Computed values

(110) surface of molybdenum with a 2×1 superstructure of oxygen in threefold hollows at half-monolayer coverage, surface Mo atom (bonded to 2 O and 10 Mo, and to I of the adsorbate; 1.2 Å below the adsorbate-free surface's top heavy atom; one of 2 alike) beside intact adsorbed HfI4, adsorbed at an areal density of 0.89/nm²
functional: r2SCAN on r2SCAN+rVV10 geometries
initial-state Bader charge of Mo (no core hole): 0.46 e
Bader charge of Mo with the core hole (hole charge included): 0.01 e
CLS_max − CLS_min for Mo 3d5/2 over like atoms (initial state): 0.11 eV